With r2SCAN, we obtain for kotulskite (PdTe) a wavelength (dip in reflectance) of 720 nm and a reflectance (dip in reflectance) of 73 %.

With r2SCAN, we obtain for IrNi2Ta (No. 123) a nearest neighbours (Ni–Ni) of 2.63 Å and a nearest neighbours (Ta–Ir) of 2.63 Å.

With r2SCAN, we obtain for TiZrSe (No. 129) a shear modulus of 43.1 GPa, a Young's modulus of 111 GPa, a Poisson ratio of 0.28, a density of 6.06 g/cm³, a hydrostatic bulk modulus of 77.8 GPa and a universal anisotropy index of 1.7.

With r2SCAN+rVV10, we obtain for Cs6GaSb3 (P21/m) an energy above hull of 0.0 meV/atom, a cohesive energy of 2.24 eV/atom, a density of 4.73 g/cm³ and a formation energy with spin-orbit coupling of -0.633 eV/atom.

Calculations on NbCo2P (Pnma) with r2SCAN yield a volume of 12.1 Å³ per atom.

Calculations on AgDySi (No. 189) with r2SCAN yield an elastic constant (C11) of 163 GPa, an elastic constant (C12) of 53.0 GPa, an elastic constant (C13) of 67.0 GPa, an elastic constant (C33) of 172 GPa and an elastic constant (C44) of 72.8 GPa.

With r2SCAN, we obtain for Dy2ZnS4 (Pnma) an elastic constant (C44) of 31.6 GPa, an elastic constant (C55) of 31.1 GPa and an elastic constant (C66) of 29.0 GPa.

With r2SCAN, we obtain for GaCoLa2 (No. 63) a unscreened plasma energy of free electrons of 2.82 eV, a least unscreened plasma energy over polarisations of 2.70 eV, a lowest plasmon of 11.83 eV, a plasmonic quality −ε1/ε2 at 633 nm of 0.18, a sunlight absorbed by an opaque piece of 38 % and a daylight through a 10 nm film of 24 %.

With r2SCAN, we obtain for Cu2PO4F (No. 15) a largest spin moment within a sphere of 0.72 μB and a best other order less best altermagnet of -5.4 meV per magnetic atom.

Calculations on ZrTi4Ni2 (Cmmm) with r2SCAN yield a reflectance (450 nm) of 51 %, a reflectance (550 nm) of 59 %, a reflectance (633 nm) of 62 % and a reflectance (650 nm) of 63 %.

With r2SCAN+rVV10, we obtain for C6H4N2O4 (P21/c) a bulk over shear modulus of 2.86, a longitudinal sound speed of 3.66 km/s, a transverse sound speed of 1.79 km/s, a mean sound speed of 2.01 km/s, a Debye temperature of 278 K and a minimum lattice thermal conductivity of 0.87 W/(m K).

With r2SCAN+U, we obtain for Cr4ZnCu3O12 (No. 204) a highest NQR line (O) of 1.20 MHz.

With r2SCAN, we obtain for CsTa(AsO4)2 (C2/m) an electrons per atom (filled shells, As 4p) of 1.2, a band centre from the valence band top (filled shells, As 4p) of -4.50 eV, an electrons per atom (filled shells, O 2p) of 5.0 and a band centre from the valence band top (filled shells, O 2p) of -2.25 eV.

With r2SCAN+SOC, we obtain for Ni8Nb (No. 139) an orbital moments (spins along c, Nb) of -0.004 μB and an orbital moments (spins along a, Nb) of -0.004 μB.

With r2SCAN+rVV10, we obtain for Bi10Ba11 (No. 139) a mean Bader charge (Ba) of 1.24 e and a mean Bader charge (Bi) of -1.36 e.

With r2SCAN+rVV10, we obtain for CsInGeCl6 (P312) a volume of 33.5 Å³ per atom.

With r2SCAN, we obtain for Cr11NiS16 (No. 2) a states at the Fermi level per eV per atom of its element (Ni 3d) of 0.60, a states at the Fermi level per eV per atom of its element (Cr 3d) of 0.30 and a states at the Fermi level per eV per atom of its element (S 3p) of 0.096.

With r2SCAN+U+rVV10, we obtain for NbCrI6 (No. 8) an electron mass (at 20° from [101]) of 1.8 m_e, an electron mass (at 22° from c) of 3.2 m_e and an electron mass (along b) of 4.0 m_e.

Calculations on BiTlLi2Cl6 (No. 148) with r2SCAN shifted to the HSE06 gap+SOC yield a refractive index at long wavelengths of 1.93, an electronic permittivity of 3.71, a refractive index at 589 nm of 2.02, a birefringence at long wavelengths of 0.010, a birefringence at 589 nm of 0.015 and a Abbe number of 13.

With r2SCAN, we obtain for Ga2Ta3C (No. 213) a bulk modulus of 220 GPa.

Calculations on BiNa3 (No. 225) with r2SCAN+rVV10 yield a mean Bader charge (Na) of 0.77 e and a mean Bader charge (Bi) of -2.31 e.

With HSE06, we obtain for ordered RbCuSe0.5S0.5 (No. 38) a theoretical band gap of 2.63 eV.

Calculations on CuK4CsAs2 (No. 194) with r2SCAN+rVV10 yield a bulk over shear modulus of 2.42, a longitudinal sound speed of 3.06 km/s, a transverse sound speed of 1.58 km/s, a mean sound speed of 1.77 km/s, a Debye temperature of 163 K and a minimum lattice thermal conductivity of 0.33 W/(m K).

Calculations on TaAgS2 (No. 194) with r2SCAN yield an electrons per atom (filled shells, Ag 4d) of 9.8, a band centre from the Fermi level (filled shells, Ag 4d) of -4.96 eV, an electrons per atom (filled shells, Ta 5d) of 4.0, an electrons per atom (filled shells, S 3p) of 4.5 and a band centre from the Fermi level (filled shells, S 3p) of -4.60 eV.

Calculations on FrHCl6 (No. 12) with r2SCAN+rVV10 shifted to the HSE06 gap yield a refractive index at 589 nm (along b) of 1.58, a refractive index at 589 nm (at 31° from c) of 1.67 and a refractive index at 589 nm (at 27° from a) of 2.28.

With r2SCAN, we obtain for Zr4AgS8 (No. 216) a mean Bader basin volume (Ag) of 21.6 Å³, a mean Bader basin volume (Zr) of 12.7 Å³ and a mean Bader basin volume (S) of 28.5 Å³.

With HSE06, we obtain for NaPb2NpTe4 (P2/m) a theoretical band gap of 1.67 eV.

Calculations on InZrY2O (No. 123) with r2SCAN yield a resistivity times mean free path along worst axis of 20.5 ×10⁻¹⁶ Ω m².

Calculations on PbPt(PO4)2 (C2/m) with r2SCAN yield a hole mass (along b) of 2.0 m_e and a hole mass (along a) of 3.2 m_e.

Calculations on CaCeCuS4 (P21/m) with r2SCAN yield a quadrupole coupling size (Cu) of 22.6 MHz and a highest NQR line (Cu) of 12.7 MHz.

Calculations on GaNbVO6 (P42nm) with r2SCAN+U shifted to the HSE06 gap yield a refractive index at 589 nm (across c) of 2.40 and a refractive index at 589 nm (along c) of 2.45.

With r2SCAN, we obtain for GaNi6Nb (No. 123) a bulk modulus of 217 GPa.